Calculated properties

At the DFT-HSE06 level, a complex of the O vacancy and C replacing O in monoclinic hafnium oxide (space group P2_1/c) (O sites with 4 Hf ligands, mean bond length 2.20 Å, and 4 Hf ligands, mean bond length 2.20 Å, net spin moment 1 μB when the charge is -1 and 0 μB when it is -2, metastable geometry at charge -1) (remark: such barriers missed their lab check, and real ones can be far lower) shows a ΔE_b for electron capture, q = -1 (classical, from potential energy curves along the configuration coordinate) of 0.07 eV and an activation barrier for capture of an electron at charge -1, Marcus model of 0.06 eV.

According to HSE06 ΔSCF on r2SCAN geometries, a complex of the Sb vacancy and Si replacing Sb in GaSb (gallium antimonide) (charge +2, atom: Sb with 4 Ga at 2.60 to 2.69 Å, 4.4 Å from the defect) (remark: such values missed their lab check, which had only other elements; one k-point can split like atoms by about 0.3 eV) has a Sb 3d core-electron binding energy shift (ΔCEBE) relative to the pristine lattice of 0.50 eV.